1. β-Ga2O3 (C2/m) with Ti on 2.5% of the Ga sites (9.5×10²⁰ cm⁻³), periodic array of neutral dopants, site beside 6 O, at the undoped r2SCAN lattice, no spin-orbit coupling: TASK on r2SCAN geometries (remark: not checked against measurements; other states lie between the host-like edges) calculated gap between occupied and unoccupied bands of the doped supercell at the sampled k-points 0.210 eV
2. β-Ga2O3 (C2/m) with Ti on 4.17% of the Ga sites (1.6×10²¹ cm⁻³), periodic array of neutral dopants, site beside 6 O, at the undoped r2SCAN lattice, site symmetry m, no spin-orbit coupling: HSE06 on r2SCAN geometries (remark: not checked against measurements; other states lie between the host-like edges) calculated gap between occupied and unoccupied bands of the doped supercell at the sampled k-points 1.211 eV
3. R3m InGaZnO<sub>4</sub> with 6.25% of the O atoms replaced by S (3.1×10²¹ cm⁻³), crystal with Ga and Zn in separate layers, periodic array of neutral dopants, site beside 1 Ga and 3 Zn, at the undoped r2SCAN lattice, site symmetry 3m, no spin-orbit coupling: LAK on r2SCAN geometries (remark: not checked against measurements; another form is close in energy, and other methods may prefer it) calculated gap between occupied and unoccupied bands of the doped supercell at the sampled k-points 1.817 eV
4. In<sub>2</sub>O<sub>3</sub> in the Ia-3 structure with 3.12% substitution of In by Y (9.5×10²⁰ cm⁻³), r2SCAN cell dimensions of the dopant-free crystal, periodic neutral dopants on 6-coordinate sites with O ligands, local point group 2, spin-orbit effects excluded: LAK on r2SCAN geometries (remark: not checked against measurements; another form is close in energy, and other methods may prefer it) calculated gap between occupied and unoccupied bands of the doped supercell at the sampled k-points 2.014 eV
5. In<sub>2</sub>O<sub>3</sub> in the Ia-3 structure with 3.12% substitution of In by Tl (9.5×10²⁰ cm⁻³), r2SCAN cell dimensions of the dopant-free crystal, periodic neutral dopants on 6-coordinate sites with O ligands, local point group 2, spin-orbit effects excluded: HSE06 on r2SCAN geometries (remark: not checked against measurements; another form is close in energy, and other methods may prefer it; other states lie between the host-like edges) calculated gap between occupied and unoccupied bands of the doped supercell at the sampled k-points 2.442 eV
6. β-Ga2O3 (C2/m) with La on 8.33% of the Ga sites (3.2×10²¹ cm⁻³), periodic array of neutral dopants, site beside 6 O, at the undoped r2SCAN lattice, no spin-orbit coupling: HSE06 on r2SCAN geometries (remark: not checked against measurements; other states lie between the host-like edges) calculated gap between occupied and unoccupied bands of the doped supercell at the sampled k-points 4.349 eV
7. SnO<sub>2</sub> (P42/mnm) with a substitutional molybdenum concentration of 1.1×10²¹ cm⁻³ (4.17% of the tin positions), neutral dopants in a periodic supercell, undoped r2SCAN lattice parameters, without SOC: HSE06 on r2SCAN geometries (remark: not checked against measurements; other states lie between the host-like edges) calculated gap between occupied and unoccupied bands of the doped supercell at the sampled k-points 0.755 eV
8. selenium-doped P6₃mc ZnO with 1.39% substitution on the oxygen sublattice (5.9×10²⁰ dopant atoms/cm³), neutral dopants in a periodic supercell, undoped r2SCAN lattice parameters, without SOC: r²SCAN (remark: not checked against measurements; other states lie between the host-like edges) calculated gap between occupied and unoccupied bands of the doped supercell at the sampled k-points 1.185 eV